Computed values

At the transition-state theory on rev-vdW-DF2//r2SCAN+rVV10 (no better than guessing on published processes) level, the initial uptake of RuO4 after the inhibitor butylphosphonic acid (100 Pa; a full layer wherever it stays) on bare Cu(111) versus methylated amorphous SiO2 (a model of SiOCH), with 2.8 Si-CH3 and 1.4 OH per nm² (precursor at 10 Pa) (remark: this method missed its lab check on sticking probabilities; first steps on ideal surfaces, not a film's selectivity; one patch of a glass that a learned potential made; the slab may have a lower form; this approach missed its lab check on selectivity; uptake on Cu(111) may be too low; uptake on SiOCH may be too low) shows an orders of magnitude by which uptake on Cu(111) is faster than on SiOCH at 150 °C of -1.4, an orders of magnitude by which uptake on Cu(111) is faster than on SiOCH at 250 °C of -1.2 and an orders of magnitude by which uptake on Cu(111) is faster than on SiOCH at 350 °C of -0.5.